Q: What does r²SCAN+rVV10 give for GaCl3/Si(100)-(2×1)-H (one H bonded to each dimer atom) (coverage 0.85 per nm², intact) (remark: at best metastable, as a reacted form is lower in r2SCAN+rVV10)?
A: The shortest adsorbate–surface Ga–H distance is 1.81 Å and the largest change in gallium-chlorine bond length on adsorption is 0.040 Å.

Task: estimate the transition-state theory on HSE06-D3(BJ)//r²SCAN+rVV10 result for the reaction Ru(tmm)(CO)3 → RuC7H6O3* (in which its C bonds to the surface's O; Ru(tmm)(CO)3 = tricarbonyl(trimethylenemethane)ruthenium) on monoclinic ZrO2(-111), hydroxylated (4.5 bridging OH per nm²) (1.33 nm² cell, gas at 10 Pa) (remark: r2SCAN+rVV10 missed its lab check on sticking probabilities; with estimated vibrations).
Answer: common logarithm of the forward reaction rate coefficient (per second, from the adsorbed state) at 250 °C 4.8

Q: What does r²SCAN on HSE06 geometries give for a substitutional iron impurity at the aluminum site in α-aluminum(III) oxide (#167) (charge +2, spin 3/2, about C3 symmetry, nucleus: O with 4 Al at 1.84 to 2.00 Å, 3.48 Å from the atom with the most spin, mean of 3 alike)?
A: The electric quadrupole interaction constant eQV_zz/h of O-17 is 2.03 MHz and the Voronoi spin population of the atom is 0.012 electrons.

Task: estimate the HSE06 on r²SCAN geometries result for an O atom (neighbours Zn at 1.87 Å (which has 3 O), Ga at 1.94 Å (5 O), In at 2.18 Å (6 O), Ga at 2.20 Å (5 O); 2.79 Å from the defect) at an O vacancy (charge +2; the missing O was bonded to 1 Ga and 2 Zn; nearest metals Zn at 2.2 Å, Zn at 2.4 Å, Ga at 2.5 Å, Ga at 2.7 Å and Ga at 2.7 Å) in amorphous InGaZnO4 generated with a cooling rate of 270 K/ps (remark: such values missed their lab check; a learned potential made the glass; includes a lasting rearrangement of the glass).
Answer: oxygen-17 quadrupolar coupling C_Q 0.97 MHz and EFG asymmetry parameter η 0.49

Task: estimate the transition-state theory on ωB97M-V//r²SCAN+rVV10 result for the reaction O-H* + MoF6 → O-MoF5* + HF on amorphous WO3 with 4.1 OH per nm² (a model of tungsten's native oxide) (1.46 nm² cell, gas at 10 Pa) (remark: r2SCAN+rVV10 missed its lab check on sticking probabilities; an upper limit; one patch of a glass that a learned potential made; with estimated vibrations).
Answer: log10 of net reaction events per site per second at 150 °C, disregarding competing reactions -6.3, log10 of net reaction events per site per second at 250 °C, disregarding competing reactions -5.2, log10 of net reaction events per site per second at 350 °C, disregarding competing reactions -4.4 and log10 of net reaction events per site per second at 450 °C, disregarding competing reactions -3.8

Task: estimate the harmonic transition-state theory on r²SCAN+rVV10//rev-vdW-DF2 result for transfer of the cyclo-CCHCHCHCH ligand from the Rh adatom of Rh(cyclo-CCHCHCHCH)* to the Rh(211) surface (remark: the same calculation in rev-vdW-DF2 missed its lab check on barriers; the slab's lower magnetic state isn't used).
Answer: log10 of the forward rate constant in s⁻¹ at 200 °C 2.6, log10 of the forward rate constant in s⁻¹ at 300 °C 4.4, log10 of the forward rate constant in s⁻¹ at 400 °C 5.7 and log10 k_b (s⁻¹ per site, unit coverages) at 300 °C 3.7

Task: estimate the transition-state theory on ωB97M-V//r²SCAN+rVV10 result for the reaction O-[C5H13O2Si]* + HfCp2Me2 → O-Hf(C5H5)2Me* + [C5H13O2Si]Me (HfCp2Me2 = bis(cyclopentadienyl)dimethylhafnium) at a full inhibitor layer of trimethoxy(propyl)silane (bound by Si(nPr)(OMe)3 + H* → SiC5H13O2* + CH4O; 2.8 per nm²), less one molecule per cell, on OH-terminated amorphous SiO2 (4.1 OH nm⁻²) (1.45 nm² cell, gas at 10 Pa) (remark: not checked against measurements; a higher saddle may lie on the way; from a constrained structure, not a true saddle; one patch of a glass that a learned potential made; the slab has a lower form; with estimated vibrations).
Answer: common logarithm of the forward reaction rate coefficient (per second, from the adsorbed state) at 250 °C -10.8

Q: What does r²SCAN+rVV10 give for the band of the Zn-C stretch of CH2 bonded to C and Zn (one mode per cell) at the reacting site after the step O-H* + ZnEt2 → O-ZnEt* + C2H6 on hydroxylated m-HfO2(-111) with 2.3 terminal and 2.3 bridging OH groups per nm² (1.3 nm² cell) (remark: such values missed their lab check in r2SCAN+rVV10; the product may have lower forms)?
A: The harmonic frequency ω is 547 1/cm and the harmonic band position after H → D exchange is 502 1/cm.

Q: What does RPBE ΔSCF on r²SCAN+rVV10 geometries give for an F atom (bonded to Si of the surface) of reacted CH2F2 (split into CH2F (on Si) and F (on Si)) on clean NiSi(010) slab (Miller indices referred to the Pnma cell with b shortest) (coverage 0.89 per nm²) (remark: its lab check passed, but had no case like this; the thin slab distorts; the surface is metastable, as it has a lower form; other products may be lower)?
A: The F 1s core-level binding energy relative to E_F (calibrated against one experimental peak) is 685.05 eV.

Q: What does r²SCAN + spin-orbit coupling + Boltzmann transport with a constant mean free path give for YAgSn intermetallic (#186) (r2SCAN structure) (remark: the same calculation in r2SCAN missed its lab check; the mean Hall coefficient's sign depends on the scattering that is assumed; so anisotropic that a polycrystal's value can lie far from the mean)?
A: The initial slope dρ_H/dB of the ordinary Hall resistivity for B ∥ a at 295 K (negative if electron-like) is -36.1 ×10⁻¹⁰ m³/C, the low-field ordinary Hall coefficient R_H at 295 K for B ∥ c is 8.43 ×10⁻¹⁰ m³/C and the orientationally averaged weak-field ordinary Hall coefficient at 295 K is -21.2 ×10⁻¹⁰ m³/C.

Q: What does PBE0-D3(BJ)//ωB97X-D3(BJ) give for the reactant complex of the gas-phase protolysis Cu(Me-amd) + HCl → CuCl + HMe-amd (singlet; HMe-amd: N,N'-dimethylacetamidine, Me-amd: N,N'-dimethylacetamidinate) (remark: not checked against measurements)?
A: The 298 K enthalpy referenced to the isolated reactants is -60.4 kJ/mol.

Q: What does rev-vdW-DF2 give for SiOC(CF3)(CHC(CF3)(O)) adsorbed on Ru(0001)?
A: The shortest O-Ru distance (adsorbate O, surface Ru) is 2.21 Å, the shortest C-Ru distance (adsorbate C, surface Ru) is 2.12 Å, the shortest Si-Ru distance (adsorbate Si, surface Ru) is 2.31 Å, the maximum O–C bond distance in the adsorbate is 1.43 Å, the d_max(C-C) within the adsorbate is 1.53 Å and the intra-adsorbate O–Si bond length is 1.68 Å.

Q: What does r²SCAN+rVV10 give for non-polar orthorhombic HfO2 (space group Pbcn) co-doped with 6.25 cat.% Al and 6.25 cat.% Ta (stress-free, one quasi-random Hf28Al2Ta2O64 cell) (remark: not checked against measurements)?
A: The energy relative to the polar o-phase (Pca2_1) is 23.7 meV per formula unit.

Q: What does CCSD(T)//ωB97X-D3(BJ) give for gaseous Mo(CO)2(CNMe) (name: dicarbonyl(methyl isocyanide)molybdenum)?
A: The vertical ionization potential is 7.11 eV.

Task: estimate the r2SCAN result for an O atom (bonded to 1 In and 2 Ga; 2.91 Å from the defect) at an O vacancy (charge +2; the missing O was bonded to 1 In, 1 Ga and 2 Zn; nearest metals Zn at 2.3 Å, In at 2.7 Å, Zn at 2.7 Å, Ga at 2.9 Å and Ga at 3.3 Å) in amorphous In-Ga-Zn oxide (In:Ga:Zn = 3:1:2) (remark: not checked against measurements; a learned potential made the glass; without the cell's charged background, about 0.2 eV higher per unit of positive charge; with the core hole its sign may differ).
Answer: ΔE_B(O 1s, initial state) with respect to the pristine-film O average 0.26 eV and defect-induced initial-state shift in the O 1s binding energy of the same atom 0.16 eV

Q: What does harmonic transition-state theory on optB88-vdW//rev-vdW-DF2 give for the reaction MoO(CH3)* → MoO* + CH3* on Mo(110) (remark: the same calculation in rev-vdW-DF2 missed its lab check on barriers)?
A: The log10 of the forward rate constant in s⁻¹ at 200 °C is 8.5, the log10 of the forward rate constant in s⁻¹ at 300 °C is 9.3, the log10 of the forward rate constant in s⁻¹ at 400 °C is 9.8 and the log10 k_b (s⁻¹ per site, unit coverages) at 300 °C is 10.0.

Task: estimate the LAK on r²SCAN geometries result for an O atom (neighbours Ga at 1.83 Å (which has 5 O), Ga at 1.93 Å (5 O), In at 2.15 Å (5 O); 1.93 Å from the defect) at an O vacancy holding one H (charge -1; as H on metal; the missing O was bonded to 1 In and 2 Ga; nearest metals Ga at 1.6 Å, Ga at 2.2 Å, In at 2.5 Å, Ga at 2.7 Å and Ga at 3.5 Å) in a-InGaZnO (In:Ga:Zn = 2:3:1) (remark: such values missed their lab check; a learned potential made the glass; it may ionize in a larger cell; metals trap two of the electrons, and in HSE06 such forms are almost never as stable as charge +1).
Answer: oxygen-17 quadrupolar coupling C_Q 4.90 MHz and EFG asymmetry parameter η 0.59

Q: What does PBEsol on r²SCAN geometries give for Sn replacing W at the peak of the γ-surface path for a 1/2[1-11] displacement on (110) in wolfram (#229) (remark: not checked against measurements)?
A: The ΔE_seg (site adjacent to the fault plane, nearest position, negative = segregation favored) is -0.925 eV.

Task: estimate the ωB97M(2)//PBE0-D3(BJ) result for the gas-phase reaction Ti(MeCp)(OiPr)3 → Ti(MeCp)H(OiPr)2 + Me2CO (remark: not checked against measurements).
Answer: ΔH(298 K) of reaction 184.7 kJ/mol

Task: estimate the r²SCAN + T-matrix and Boltzmann transport result for a substitutional lithium impurity at the gallium site in α-gallium mononitride (charge -2, no free-carrier scattering, 1e20 defects/cm³, averaged over directions) (remark: this method missed its lab check on dopants that give free carriers; the defect's scattering is probably a little low).
Answer: relative lowering of the 300 K lattice thermal conductivity 45 % and additional thermal resistivity at 300 K 3.4 m K/kW

Task: estimate the ωB97M-V//ωB97X-D3(BJ) result for the gas-phase dissociative ionization e⁻ + GaCl3(SMe2) → GaCl2(SMe2) + Cl⁺ + 2 e⁻ (remark: not checked against measurements).
Answer: 0 K thermochemical limit for the reaction 17.38 eV

Task: estimate the RPBE//rev-vdW-DF2 result for the elementary step cyclo[CH(O)CHCHCHCH]* + O* -> cyclo[CCHCH(O)CHCH]* + OH* on the Ir(211) surface (remark: not checked against measurements).
Answer: reaction energy at infinite separation of the adsorbed species 0.78 eV

Q: What does HSE06 on r²SCAN+rVV10 geometries give for a 5-layer stack of H-MoTe2 in AbA CaC AbA CaC AbA stacking (sites lettered from the bottom, anions in capitals) (remark: not checked against measurements)?
A: The average electrostatic potential at the atoms of layer 2 relative to those of layer 1 (layers numbered from the bottom) is 57.1 mV, the average electrostatic potential at the atoms of layer 3 relative to those of layer 2 (layers numbered from the bottom) is -48.5 mV, the average electrostatic potential at the atoms of layer 4 relative to those of layer 3 (layers numbered from the bottom) is 48.5 mV and the average electrostatic potential at the atoms of layer 5 relative to those of layer 4 (layers numbered from the bottom) is -57.1 mV.

Task: estimate the r²SCAN + Boltzmann transport with a constant mean free path result for YRh2Si2 (yttrium rhodium silicide) (#139) (r2SCAN structure) (remark: this method missed its lab check).
Answer: initial slope dρ_H/dB of the ordinary Hall resistivity for B ∥ a at 295 K (negative if electron-like) 4.46 ×10⁻¹⁰ m³/C, low-field ordinary Hall coefficient R_H at 295 K for B ∥ c 2.53 ×10⁻¹⁰ m³/C and orientationally averaged weak-field ordinary Hall coefficient at 295 K 3.82 ×10⁻¹⁰ m³/C